According to r²SCAN+rVV10, the (11-23) surface of In3GaO6 (R-3) has a surface formation energy of 1.50 J/m2. According to r²SCAN+rVV10, TaRhSn (F-43m) has an enthalpy of formation of -0.53 eV atom⁻¹. According to Boltzmann equation in r²SCAN+rVV10, MgCd2S3 (Imm2) has a wave-like tunneling fraction of the lattice thermal conductivity at room temperature from the Boltzmann transport equation with r2SCAN of 1.20 %, a κ_L,max/κ_L,min at room temperature (r2SCAN, BTE) of 1.59, a vdW-corrected r2SCAN phonon thermal conductivity κ_ph in the direction of poorest heat conduction at room temperature of 6.56 W/(m K), a mean phonon Γ/ω at room temperature (r2SCAN BTE) of 1.24 % and an orientation-averaged phonon thermal conductivity at room temperature from r²SCAN Boltzmann transport calculations of 8.13 W/(m K). According to HSE06 with spin-orbit coupling where it matters, at 300 K, MgZn3O4 (Cm) has a HSE06 density-of-states hole mass m_dh of 2.72 m₀ and an electron density-of-states effective mass (HSE06) of 0.28 m₀. According to r2SCAN, Pt3Bi4Te2 (P31m) has a hyperbolic window width ΔE of 0.00 eV, a chroma C* of 4, a L* colour parameter of 80, a red–green coordinate a* of 0.00, a b* value of -4 and a lowest plasma energy E_p over electric-field directions of 4.39 eV. At the HSEsol level, ZnPo (F-43m) shows an enthalpy of formation of -0.34 eV atom⁻¹. According to Boltzmann equation in r²SCAN, HoCrO3 (Pnma) has a wave-like tunneling fraction of the lattice thermal conductivity at room temperature from the Boltzmann transport equation with r2SCAN of 3.62 % and a mean phonon Γ/ω at room temperature (r2SCAN BTE) of 1.43 %. At the strained cells' stresses (r²SCAN) level, ScNbPd2Sn2 (R3m) shows a longitudinal (P-wave) modulus fed into AMSET of 201 GPa. According to HSE06, on the structure from r²SCAN+rVV10, Ca6TiO8 (Fm-3m) has a high-frequency dielectric constant (HSE06) of 3.36. At the PBE0 level, SrSc2O4 (Cmcm) (remark: without LO-TO splitting) shows a highest Γ-point phonon frequency of 671 cm-1. According to LDA against the same mixture relaxed again, La2ZnNiO6 (R-3) (compare: mixture) has an E(compound) − E(competing-phase mixture) in DFT-LDA of -46 meV/atom. According to phonons alone in r²SCAN, at 300 K, Ni2PtB (Cmcm) has an electronic mean free path ℓ at room temperature calculated with r²SCAN of 8.7 nm. According to HSE06, Ca3CdO4 (Pmmn) has an atomic volume of 16.1 A^3/atom. At the PBEsol level, BaBi2 (P21/m) (compare: mixture) shows a PBEsol equilibrium volume of 35.89 A^3/atom and an energy of formation ΔE_f (GGA-PBEsol) of -0.700 eV atom⁻¹. At the r²SCAN with spin-orbit coupling level, ZrMoAl6 (P4/mmm) shows a r2SCAN+SOC band gap of 0.00 eV. According to HSE06+D3, Bi3SbTe6 (R-3m) has a computed lowest direct bandgap of 0.46 eV, a volumetric mass density of 7.92 g/cm³ and a ΔE vs. competing phases of 2 meV/atom. At the r2SCAN level, Sr4Zn3Ge (Amm2) shows an enthalpy of formation of -0.35 eV atom⁻¹. At the r2SCAN level, CeIrGe3 (I4mm) shows a net magnetic moment μ of 0.00 μB/atom. At the r2SCAN level, the (103) surface of TaRu2 (Pnma) shows a work function φ of 4.26 eV. According to HSE06, ordoñezite (ZnSb2O6) has an enthalpy of formation of -1.45 eV atom⁻¹. According to r2SCAN, Sr4CaO5 (I4/m) has a max. principal κ_L (300 K, BTE, r2SCAN) of 6.69 W/(m K). According to r2SCAN, Au8GeS6 (Pna21) has a modulus of elasticity in shear of 9 GPa and a Young's modulus E of 25 GPa. According to Meep, on r²SCAN+rVV10, Na3TiSe3 (C2/m) (gap: own, wavelength: 193, period: 100, width: 30, height: 150) has an extinction ratio of the wire-grid polariser at a wavelength of 193 nm of 26.9 dB and a TM transmittance of the wire-grid polarizer at 193 nm of 28 %. According to r2SCAN, MgHg2BeO4 (I-42m) has a volumetric mass density of 8.19 g/cm³, a ΔE vs. competing phases of 202 meV/atom and an energy of cohesion of 3.70 eV atom⁻¹.